Crystal, Symmetry, Case, Theory, Result
In3Ga2As2Sb3, R3m, "(11-20) surface, 6.6 Å film", LDA, VBM depth below vacuum 4.89 eV
Pt-Ni-Zn compound PtNi6Zn2, C2/m, "(100) face, 15.1 Å thin film", HSE06, theoretical energy band gap 0.00 eV